{"compound": "non-crystalline Ga-Zn oxide of metal composition Ga:Zn = 1:2", "system": "O atom (neighbours Ga at 1.78 Å (which has 4 O), Ga at 1.80 Å (4 O), Zn at 2.44 Å (5 O)), no defects, quench no. 7, restructured to lower energy, spectral broadening 1 eV, energy calibration based on the experimental peak position of ZnO", "method": "r2SCAN with half a core hole", "remark": "not checked against measurements; a learned potential made the glass", "peak cross-section of the O K-edge absorption (1st of 2 peaks) [Mb]": 1.01, "peak cross-section of the O K-edge absorption (2nd of 2 peaks) [Mb]": 0.73}
{"compound": "amorphous InGaZnO_x (In/Ga/Zn molar ratio 3/1/1)", "system": "O atom (neighbours In at 2.15 Å (which has 5 O), In at 2.17 Å (5 O), In at 2.27 Å (6 O), In at 2.38 Å (6 O); 2.65 Å from the defect) at an O vacancy (charge +2; the missing O was bonded to 4 In; nearest metals In at 2.2 Å, In at 2.4 Å, In at 2.5 Å, In at 2.8 Å and Zn at 3.3 Å), 1 eV broadening, energies calibrated against the measured ZnO peak", "method": "LAK with a full core hole on r2SCAN geometries", "remark": "not checked against measurements; a learned potential made the glass; includes a lasting rearrangement of the glass", "peak cross-section of the O K-edge absorption (1st of 3 peaks) [Mb]": 1.10, "peak cross-section of the O K-edge absorption (2nd of 3 peaks) [Mb]": 0.63, "peak cross-section of the O K-edge absorption (3rd of 3 peaks) [Mb]": 0.63}
{"compound": "non-crystalline Ga-Zn oxide of metal composition Ga:Zn = 2:1", "system": "O atom (neighbours Ga at 1.86 Å (which has 4 O), Ga at 1.87 Å (4 O), Ga at 1.89 Å (5 O)), quenched, defect-free, sample ID 5, 1 eV broadening applied, energy calibrant: measured ZnO peak", "method": "r2SCAN with half a core hole", "remark": "not checked against measurements; a learned potential made the glass", "peak cross-section of the O K-edge absorption (1st of 2 peaks) [Mb]": 1.25, "peak cross-section of the O K-edge absorption (2nd of 2 peaks) [Mb]": 1.07}
{"compound": "non-crystalline In-Zn oxide of metal composition In:Zn = 1:1", "system": "O atom (neighbours Zn at 1.96 Å (which has 4 O), In at 2.09 Å (4 O), In at 2.14 Å (6 O), Zn at 2.22 Å (5 O)), quenched, defect-free, sample ID 5, 1 eV broadening applied, energy calibrant: measured ZnO peak", "method": "r2SCAN with a full core hole", "remark": "not checked against measurements; a learned potential made the glass", "peak cross-section of the O K-edge absorption (1st of 3 peaks) [Mb]": 0.93, "peak cross-section of the O K-edge absorption (2nd of 3 peaks) [Mb]": 0.93, "peak cross-section of the O K-edge absorption (3rd of 3 peaks) [Mb]": 0.34}
{"compound": "amorphous In-Ga oxide (In:Ga = 1:2)", "system": "O atom (neighbours Ga at 1.80 Å (which has 4 O), Ga at 1.83 Å (4 O), In at 2.22 Å (4 O); 3.0 Å from the defect) at an O vacancy (charge 0; the missing O was bonded to 1 In and 3 Ga; nearest metals In at 1.8 Å, Ga at 1.9 Å, Ga at 2.3 Å, Ga at 2.3 Å and Ga at 3.2 Å), 1 eV broadening, energy scale calibrated to ZnO's measured peak", "method": "r2SCAN with a full core hole", "remark": "not checked against measurements; a learned potential made the glass", "peak cross-section of the O K-edge absorption (1st of 4 peaks) [Mb]": 0.85, "peak cross-section of the O K-edge absorption (2nd of 4 peaks) [Mb]": 1.04, "peak cross-section of the O K-edge absorption (3rd of 4 peaks) [Mb]": 0.53, "peak cross-section of the O K-edge absorption (4th of 4 peaks) [Mb]": 0.43}
{"compound": "amorphous Ga-Zn oxide (Ga:Zn = 1:1)", "system": "O atom (neighbours Ga at 1.88 Å (which has 4 O), Ga at 1.94 Å (4 O), Zn at 2.11 Å (4 O), Zn at 2.12 Å (4 O)), defect-free, quenched sample 4, 1 eV broadening, energy scale calibrated to ZnO's measured peak", "method": "LAK with a full core hole on r2SCAN geometries", "remark": "not checked against measurements; a learned potential made the glass", "peak cross-section of the O K-edge absorption (1st of 3 peaks) [Mb]": 1.22, "peak cross-section of the O K-edge absorption (2nd of 3 peaks) [Mb]": 0.66, "peak cross-section of the O K-edge absorption (3rd of 3 peaks) [Mb]": 0.56}
{"compound": "amorphous InGaZnO_x (In/Ga/Zn molar ratio 2/1/3)", "system": "O atom (neighbours Ga at 1.85 Å (which has 4 O), Zn at 1.87 Å (4 O), In at 2.21 Å (5 O)), quenched, defect-free, sample ID 1, 1 eV broadening applied, energy calibrant: measured ZnO peak", "method": "r2SCAN with a full core hole", "remark": "not checked against measurements; a learned potential made the glass", "peak cross-section of the O K-edge absorption (1st of 2 peaks) [Mb]": 0.78, "peak cross-section of the O K-edge absorption (2nd of 2 peaks) [Mb]": 0.90}
{"compound": "amorphous In-Ga-Zn oxide (In:Ga:Zn = 1:4:1)", "system": "O atom (neighbours Ga at 1.82 Å (which has 5 O), Zn at 1.92 Å (4 O), Zn at 2.03 Å (5 O)), defect-free, quenched sample 5, 1 eV broadening, energy scale calibrated to ZnO's measured peak", "method": "LAK with a full core hole on r2SCAN geometries", "remark": "not checked against measurements; a learned potential made the glass", "peak cross-section of the O K-edge absorption (1st of 2 peaks) [Mb]": 1.15, "peak cross-section of the O K-edge absorption (2nd of 2 peaks) [Mb]": 0.72}